| formula | space group | system | method | remark | result |
|---|---|---|---|---|---|
| tetragonal ZrVNi2Ge4 | P4mm | - | r2SCAN | - | electronic DOS in a window of about ±0.2 eV centered on the Fermi energy 0.449 states/eV per atom; degree of spin polarisation around E_F -28.89 %; maximum local spin moment 0.970 μ_B |
| VMoGe4 | C2/m | - | LDA | - | electronic DOS in a window of about ±0.2 eV centered on the Fermi energy 0.407 states/eV per atom |
| hexagonal Ta3Ti2CN4 | P-6m2 | on the lattice of Ta3V2CN4 | r2SCAN | - | electronic DOS in a window of about ±0.2 eV centered on the Fermi energy 0.306 states/eV per atom; degree of spin polarisation around E_F 43.72 %; maximum local spin moment 0.409 μ_B |
| tetragonal LaY5Al4 | P4/mmm | - | mBEEF | - | electronic DOS in a window of about ±0.2 eV centered on the Fermi energy 0.541 states/eV per atom |
| tetragonal WMoPt2 | P4/mmm | on the lattice of WMoRh2 | PBEsol | - | electronic DOS in a window of about ±0.2 eV centered on the Fermi energy 0.969 states/eV per atom; average band velocity magnitude at E_F 3.743 10⁵ m/s; orientationally averaged unscreened plasma frequency 6.395 eV; ω_p (basal plane) 6.705 eV; unscreened plasma frequency along c 5.724 eV; product of resistivity and electron mean free path, averaged over directions 6.943 10⁻¹⁶ Ω m² |
| tetragonal Ti2NiAu | P4mm | - | r2SCAN | - | electronic DOS in a window of about ±0.2 eV centered on the Fermi energy 0.699 states/eV per atom; average band velocity magnitude at E_F 3.057 10⁵ m/s |
| cubic NiAlP | F-43m | - | r2SCAN+rVV10 | - | electronic DOS in a window of about ±0.2 eV centered on the Fermi energy 0.147 states/eV per atom; orientationally averaged unscreened plasma frequency 2.625 eV; product of resistivity and electron mean free path, averaged over directions 37.79 10⁻¹⁶ Ω m² |
| HfPb2 | Cmcm | - | TM | - | electronic DOS in a window of about ±0.2 eV centered on the Fermi energy 0.390 states/eV per atom |
| hexagonal La2Ni3Ge | P-6m2 | -0.5% biaxial strain in the (0001) plane | LDA | - | electronic DOS in a window of about ±0.2 eV centered on the Fermi energy 0.654 states/eV per atom; strain-induced change in total energy 0.535 meV per atom; average in-plane stress (tensile positive) -0.955 GPa |
| Nb3B4 | Immm | +3% shear strain between [010] and [001] | r2SCAN | - | electronic DOS in a window of about ±0.2 eV centered on the Fermi energy 0.285 states/eV per atom; strain-induced change in total energy 7.063 meV per atom; shear stress 7.191 GPa |
| rhombohedral ScTaO2 | R3m | on the lattice of ScTaN2 | HSE06 | - | electronic DOS in a window of about ±0.2 eV centered on the Fermi energy 0.282 states/eV per atom; average band velocity magnitude at E_F 3.445 10⁵ m/s |
| tetragonal TiAuIn2 | P4/mmm | -3.6% uniaxial strain along [001] | HSE12s+SOC | - | electronic DOS in a window of about ±0.2 eV centered on the Fermi energy 0.450 states/eV per atom; average band velocity magnitude at E_F 5.044 10⁵ m/s; strain-induced change in total energy 7.852 meV per atom; uniaxial tensile stress (negative in compression) -3.933 GPa |
| orthorhombic Ru2CoAl3 | Cmmm | - | r2SCAN | - | electronic DOS in a window of about ±0.2 eV centered on the Fermi energy 0.690 states/eV per atom |
| hexagonal Ti6InSb2 | P-62m | - | r2SCAN | - | electronic DOS in a window of about ±0.2 eV centered on the Fermi energy 0.528 states/eV per atom |
| YGe2 | P6/mmm | - | PBEsol | - | electronic DOS in a window of about ±0.2 eV centered on the Fermi energy 0.468 states/eV per atom; average band velocity magnitude at E_F 6.901 10⁵ m/s |
| Ca3MgO | Pm-3m | on the lattice of Ba3MgO | r2SCAN | - | electronic DOS in a window of about ±0.2 eV centered on the Fermi energy 0.516 states/eV per atom; orientationally averaged unscreened plasma frequency 3.759 eV; product of resistivity and electron mean free path, averaged over directions 21.60 10⁻¹⁶ Ω m² |
| FeSi-type CrSi | - | - | LDA | - | electronic DOS in a window of about ±0.2 eV centered on the Fermi energy 1.029 states/eV per atom |
| cubic Ir2Si | Fm-3m | - | r2SCAN+rVV10 | - | electronic DOS in a window of about ±0.2 eV centered on the Fermi energy 0.773 states/eV per atom; average band velocity magnitude at E_F 6.862 10⁵ m/s |
| cubic Zr3TiO | Pm-3m | - | rSCAN | - | electronic DOS in a window of about ±0.2 eV centered on the Fermi energy 0.790 states/eV per atom |
| InSnSb | P3m1 | - | WC | - | electronic DOS in a window of about ±0.2 eV centered on the Fermi energy 0.404 states/eV per atom; average band velocity magnitude at E_F 8.425 10⁵ m/s |
| orthorhombic TaPd2 | Cmcm | +1.6% biaxial strain in the (001) plane | PBEsol | - | electronic DOS in a window of about ±0.2 eV centered on the Fermi energy 0.792 states/eV per atom; strain-induced change in total energy 9.999 meV per atom; average in-plane stress (tensile positive) 5.470 GPa |
| Ag3AsSe4 | P-43m | - | LDA+SOC | - | electronic DOS in a window of about ±0.2 eV centered on the Fermi energy 0.438 states/eV per atom |
| Cu2PS4 | I-42m | +1.2% biaxial strain in the (001) plane | HSE06 | - | electronic DOS in a window of about ±0.2 eV centered on the Fermi energy 0.555 states/eV per atom; strain-induced change in total energy 0.786 meV per atom; average in-plane stress (tensile positive) 0.596 GPa |
| tetragonal LaHfGe | P4/nmm | - | HSE06 | - | electronic DOS in a window of about ±0.2 eV centered on the Fermi energy 0.944 states/eV per atom |
| orthorhombic WNb2C3 | Amm2 | - | PBEsol | - | electronic DOS in a window of about ±0.2 eV centered on the Fermi energy 0.622 states/eV per atom; modulus of rigidity (Hill average) 159.3 GPa; Young's modulus (Voigt–Reuss–Hill average) 410.2 GPa; orientationally averaged unscreened plasma frequency 4.383 eV; product of resistivity and electron mean free path, averaged over directions 10.04 10⁻¹⁶ Ω m²; Poisson's ratio from the Hill-averaged bulk and shear moduli 0.288 |
| MgFeNi2C | P4/mmm | - | r2SCAN | - | electronic DOS in a window of about ±0.2 eV centered on the Fermi energy 0.570 states/eV per atom; degree of spin polarisation around E_F 14.13 %; maximum local spin moment 2.393 μ_B |
| tetragonal Y2CuZnAs2O2 | P-4m2 | +2.4% biaxial strain in the (110) plane | HSE06 | - | electronic DOS in a window of about ±0.2 eV centered on the Fermi energy 0.149 states/eV per atom; strain-induced change in total energy 9.132 meV per atom; average in-plane stress (tensile positive) 3.419 GPa |
| cubic Y3SiC | Pm-3m | - | HSE06 | - | electronic DOS in a window of about ±0.2 eV centered on the Fermi energy 0.385 states/eV per atom; modulus of rigidity (Hill average) 71.81 GPa; Young's modulus (Voigt–Reuss–Hill average) 170.5 GPa; elastic tensor component C11 211.8 GPa; elastic tensor component C12 30.29 GPa; elastic tensor component C44 61.36 GPa |
| trigonal Ti3TaAl2C2 | P3m1 | - | OFR2 | - | electronic DOS in a window of about ±0.2 eV centered on the Fermi energy 0.360 states/eV per atom |
| CsCl-type YZn | - | at 2 GPa | r2SCAN | - | electronic DOS in a window of about ±0.2 eV centered on the Fermi energy 0.928 states/eV per atom; average band velocity magnitude at E_F 3.659 10⁵ m/s |
| cubic Ti6PdPb | Pm-3 | - | mBEEF | doubtful: the average over energy may be far from the value at the Fermi level itself, and can even change the other way | electronic DOS in a window of about ±0.2 eV centered on the Fermi energy 0.953 states/eV per atom |
| beta-MgAgSb | - | +1.5% biaxial strain in the (100) plane | SCAN+rVV10 | - | electronic DOS in a window of about ±0.2 eV centered on the Fermi energy 0.122 states/eV per atom; strain-induced change in total energy 3.728 meV per atom; average in-plane stress (tensile positive) 1.784 GPa |